Calculated properties

Formula	Space group	Case	Functional	Remark	Result
Ta2C	P-3m1, trigonal	Rh atom occupying a Ta lattice site	PBEsol on r²SCAN geometries	not checked against measurements	solution energy (against bulk Rh and bulk Ta) 1.78 eV
polar Pca2₁ phase of HfO2 with 12.5 cat.% Y and 6.25 cat.% Mo	-	stress-free, one quasi-random Hf26Y4Mo2O64 cell	r2SCAN	not checked against measurements	lattice constant a 5.297 Å; lattice constant b 5.068 Å; lattice constant c 5.092 Å
gaseous CBr2	-	name: dibromomethylene	binary-encounter-Bethe (BEB) theory on G0W0 levels//ωB97X-D3(BJ)	not checked against measurements	total electron-impact ionization cross section at 10 eV 0.0507 Å²; total electron-impact ionization cross section at 12 eV 0.576 Å²; total electron-impact ionization cross section at 15 eV 2.10 Å²; total electron-impact ionization cross section at 20 eV 4.68 Å²; total electron-impact ionization cross section at 30 eV 7.89 Å²; total electron-impact ionization cross section at 50 eV 10.1 Å²
a Si vacancy near the interface of SiO2 on Si0.5Ge0.5(001) strained to Si	-	4.9 Å into the Si0.5Ge0.5 from interface 1, at a site bonded to 2 Ge + 2 Si	HSE06	one site in one model; one charge is only metastable; a nearby site is lower; a lower state of another sort isn't counted; a broken-symmetry spin state; this method missed its lab check	vertical level above valence band of Si0.5Ge0.5 (charge +1 to 0) -0.09 eV; relaxation energy after the vertical transition (charge +1 to 0) 0.27 eV; mass-weighted displacement ΔQ between the charge states (+1/0) 3.7 amu^½ Å
Ge	-	substitutional Bi complexed with substitutional C, at the measured lattice, charge 0, spin 1/2, about C3v symmetry, nucleus: C with 3 Ge at 2.03 to 2.04 Å and 1 Bi at 2.56 Å, part of the defect and with the most spin	r²SCAN on HSE06 geometries	-	net spin on the atom (in its Voronoi cell) 0.354 electrons
InGaZnO4	P2/m	Mg on Zn's site next to a vacancy of Zn, with its cations ordered, net spin 1 μB at charge -1 and 0 μB at charge -2	HSE06	one charge is never the lowest (negative U); such energies were too low in their lab check	vertical emission energy if radiative (electron capture at charge -1) 0.47 eV; vertical photoionization energy (electron release from charge -2) 2.70 eV; vertical emission energy if radiative (hole capture at charge -2) 0.32 eV; vertical photoionization energy (hole release from charge -1) 2.55 eV
WSe2	-	recoil event initiated on the tungsten sublattice, 2H polytype, bonded to 6 Se, 150-atom cell at 0 K, at r2SCAN+rVV10's lattice, kicked about 3° off the line of one of its bonds, away from that neighbour, 42° from pointing at a bonded neighbour, 47° from the c axis, on a line that passes 1.4 Å from the Se atom 3.9 Å ahead, one trajectory after a recoil of 24.8 eV	r²SCAN molecular dynamics	-	potential energy over the perfect crystal's (at 96.32 fs) 18.59 eV; potential energy over the perfect crystal's (at 143.34 fs) 16.74 eV; potential energy over the perfect crystal's (at 210.89 fs) 17.13 eV; potential energy over the perfect crystal's (at 320.12 fs) 16.85 eV; potential energy over the perfect crystal's (at 473.75 fs) 14.95 eV; potential energy over the perfect crystal's (at 706.25 fs) 14.20 eV
C	Fd-3m, cubic	substitutional Mo, charge -1, spin 1/2, about D2d symmetry	DD-PBE0 on HSE06 geometries	-	net spin on all the C atoms 0.29 electrons; net spin on all the Mo atoms 0.71 electrons
β-Ga2O3	C2/m, monoclinic	S atom occupying an O lattice site complexed with a Zn atom occupying a Ga lattice site, charge -1, on the O site with 3 Ga at 1.84 to 1.94 Å and the Ga site with 4 O at 1.84 to 1.87 Å, atom: Ga with 5 O at 1.94 to 2.13 Å and 1 S at 2.25 Å, 2.3 Å from the defect	r²SCAN ΔSCF	such values missed their lab check, which had only other elements	core-level Ga 2p binding-energy shift (relative to the same site in the perfect crystal) -0.38 eV; core-level Ga 2p binding-energy shift (relative to the mean over Ga's sites in the perfect crystal) -0.43 eV; initial-state part of the Ga 2p shift (relative to the same site in the perfect crystal) -0.15 eV; final-state (screening) part of the Ga 2p shift (relative to the same site in the perfect crystal) -0.23 eV
H-capped (001) face of silicon with 2×1 periodicity	-	band of the Si-H stretch of SiH bonded to two Si and Sn (one mode per cell) at the reacting site before the step H* + H* → H2(g) (at neighbouring atoms of two dimers in one row (Si-H and Sn-H)), 2.4 nm² cell	r²SCAN+rVV10	-	harmonic wavenumber 2159 cm-1; anharmonic wavenumber (Morse estimate) 2078 cm-1; harmonic wavenumber with D in place of H 1553 cm-1
Mg-doped layered hexagonal BeO (16.7% of cation sites, layers held flat)	-	stress-free, one quasi-random Be40Mg8O48 cell	r²SCAN+rVV10	-	mean Bader charge of Be 1.76 e; mean Bader charge of Mg 1.74 e; mean Bader charge of O -1.76 e
Si(001)/SiO2/Hf0.5Zr0.5O2 stack	-	O atom (bonded to 2 Si at 1.67 Å with an angle of 164°; 2.7 Å from the defect's centre; 2.8 Å into the amorphous SiO2 from the Si/SiO2 interface at the channel's lower face) at interstitial H (charge +1; 2.8 Å into the amorphous SiO2 from the SiO2/Hf0.5Zr0.5O2 interface nearest the channel's lower face) in a stack	r²SCAN ΔSCF on HSE06 geometries	atoms' shifts narrowly missed their lab check; one small model of the interface	core-level O 1s binding-energy shift (relative to the same atom without the defect) 0.39 eV